{"compound": "the reaction dmpd* → CH3C(CH2)CHC(CH2)CH2* + H* on Ru(10-15)", "system": "dmpd: 2,4-dimethylpentadienyl", "method": "r²SCAN+rVV10//rev-vdW-DF2", "remark": "not checked against measurements", "reaction energy E_rxn, non-interacting separate adsorbates [eV]": -0.17}